crystal  space group  observed  theory  remark  net magnetization [μB per atom]
ScB (scandium monoboride)  Cmcm  -  r2SCAN+rVV10  the magnetic order is undecided  0.12
lanthanum tin sulfide La₂SnS₅  Pbam  -  r2SCAN+rVV10  -  0.00
K₈ZnTe₂Se₄  I-4  -  HSE06+D3  -  0.00
lanthanum scandium aluminum oxide La₂ScAlO₆  R-3  -  r²SCAN  -  0.00
In8Te12S3  C2/c  -  r2SCAN+rVV10  -  0.00
Y2SnSiTe6  Cmc21  -  r2SCAN+rVV10  -  0.00
Hf3C2  P-3m1  -  r2SCAN+D4  -  0.00
Rb₂Si₂O₅ (rubidium disilicate)  P4₂/nmc  -  r²SCAN  -  0.00
sodium tin sulfide NaSn₂S₄  Fd-3m  -  r2SCAN+rVV10  -  0.00
zirconium molybdenum carbide Zr₂MoC₃  Immm  -  r²SCAN  -  0.00
perovskite lanthanum titanium trioxide  Pnma  LaTiO3 (phase not stated): saturation moment per atom 0.0014 μB (4.2 K, weak ferromagnet)  r2SCAN+U  -  0.00
barium copper sulfide BaCu₂S₄  P4₂/mnm  -  r²SCAN  -  0.00
indium bromide In₃Br₄  Pm-3m  -  r2SCAN+rVV10  -  0.00
Hf3W2Si3B  P63/mcm  -  r²SCAN  -  0.00
Ag3VS4  P-43m  -  r2SCAN+rVV10  -  0.00
Pb3MgS4  I4/mmm  -  r2SCAN+rVV10  -  0.00
LuS2  C2/m  -  vdW-DF3-opt2  -  0.00
molybdenum(VI) oxide-II  -  -  r2SCAN+U  -  0.00
FePS₃ (iron phosphorus trisulfide)  C2/m  -  r2SCAN+rVV10  -  0.00
BaSrLa2O4  P4/mmm  -  r²SCAN  -  0.00
B2 cesium fluoride  -  -  r2SCAN+rVV10  -  0.00
Ti2NiAl4Si  Pmmm  -  GGA-PBEsol  -  0.00
CsRbSnBrCl₅  Imm2  -  r²SCAN  -  0.00
niobium phosphide Nb₃P  I-4  -  r²SCAN  -  0.00
Ca4MgS5  Immm  -  r²SCAN  -  0.00
Na₃AlF₆ (sodium aluminum fluoride)  R-3  -  r²SCAN  -  0.00
scandium ruthenium silicide ScRu₂Si₂  I4/mmm  -  r²SCAN  -  0.00
MnAl₃Sb₃Se  R3m  -  HSE  -  0.00
potassium nickel oxide KNiO₂  C2/m  -  r2SCAN+U  -  0.00
NbVZn₄Ga₂ intermetallic  P4/mmm  -  r²SCAN  -  0.00
manganese niobium oxide Mn₃NbO₈  P1  -  HSE  the magnetic order is undecided  0.17
CdZnP4  Cc  -  r²SCAN  -  0.00